DFT results

diamond cubic elemental silicon, Co–Al complex (Coᵢ–Al_Si), charge 0, spin 1, about C3v symmetry, nucleus: Si with 4 Si at 2.35 to 2.36 Å, 4.48 Å from the atom with the most spin, mean of 6 alike by r²SCAN on HSE06 geometries (remark: the isotropic part lacks core polarization) → ²⁹Si isotropic hyperfine coupling constant -5.58 MHz, axial spin-dipolar term b of the ²⁹Si A-tensor (A∥ = a_iso + 2b) -0.71 MHz
α-quartz silicon(IV) oxide (P3₂21), B–As complex (BSi–AsSi), charge +1, spin 1/2, about C1 symmetry, nucleus: Si with 4 O at 1.59 to 1.70 Å, 1.7 Å from the atom with the most spin by DD-PBE0 on HSE06 geometries (remark: HSE06, which gave the structure, may spread the hole too far; the isotropic part lacks core polarization) → ²⁹Si isotropic hyperfine coupling constant 21.4 MHz, axial spin-dipolar term b of the ²⁹Si A-tensor (A∥ = a_iso + 2b) -0.68 MHz
4H-carborundum (P6₃mc), O–Al complex (Oᵢ–Al_Si), 4H polytype, charge 0, spin 1/2, on the quasi-cubic site of Si, about Cs symmetry, nucleus: Si with 4 C at 1.82 to 1.88 Å, 1.82 Å from the atom with the most spin, mean of 2 alike by DD-PBE0 on HSE06 geometries (remark: the isotropic part lacks core polarization) → ²⁹Si isotropic hyperfine coupling constant 28.6 MHz, axial spin-dipolar term b of the ²⁹Si A-tensor (A∥ = a_iso + 2b) 0.77 MHz
sinoite (disilicon dinitride oxide), antisite O on the N sublattice (ON), charge -2, spin 1/2, about C1 symmetry, nucleus: Si with 2 O at 1.66 to 1.78 Å and 2 N at 1.80 to 1.82 Å, with the most spin by r²SCAN on HSE06 geometries (remark: this charge is never the stable one; the isotropic part lacks core polarization) → ²⁹Si isotropic hyperfine coupling constant -546 MHz, axial spin-dipolar term b of the ²⁹Si A-tensor (A∥ = a_iso + 2b) -28.9 MHz
β-trisilicon tetranitride, Sn at the Si position (SnSi), charge -1, spin 1/2, about Cs symmetry, nucleus: Si with 4 N at 1.69 to 1.77 Å, 3.0 Å from the atom with the most spin, mean of 2 alike by PBEsol on HSE06 geometries (remark: this charge is never the stable one; the isotropic part lacks core polarization) → ²⁹Si isotropic hyperfine coupling constant -3.59 MHz, axial spin-dipolar term b of the ²⁹Si A-tensor (A∥ = a_iso + 2b) -1.09 MHz
zincblende Si₀.₅Ge₀.₅, vacancy–B complex (VSi–BSi), an ordered alloy, charge -1, spin 1, about Cs symmetry, nucleus: Si with 4 Ge at 2.40 to 2.42 Å, 4.44 Å from the atom with the most spin, mean of 2 alike by PBEsol on HSE06 geometries (remark: the isotropic part lacks core polarization) → ²⁹Si isotropic hyperfine coupling constant -11.4 MHz, axial spin-dipolar term b of the ²⁹Si A-tensor (A∥ = a_iso + 2b) -2.73 MHz